First-principles data

compound; symmetry; method; remark; E_f [eV atom⁻¹]; experimental value
V2N; I41/amd; PBEsol; -; -1.02; V2N (P-31m): formation enthalpy -264.5 kJ/mol (298 K)
SnHf2O6; C222; MACE-MPA-0 (machine-learned potential); -; -2.77; -
Ge2SnN4; Pm; PET-OMAD-S (machine-learned potential); -; -0.02; -
Sr6GaBiO2; P4/mmm, No. 123; PBE; -; -1.41; -
MgCoTi2O6; R3, No. 146; PBE; -; -2.51; -
NaGaSi2O6; C2/c; PBEsol; -; -2.55; -
Al3GaO6; R3; PBEsol; doubtful: it includes the strain energy of another functional's geometry; -2.77; -
NiAs-type VP; -; r²SCAN; doubtful: it includes the strain energy of another functional's geometry; -0.88; formation enthalpy -255.2 kJ/mol, or -1.322 eV/atom (298 K, relative to red phosphorus)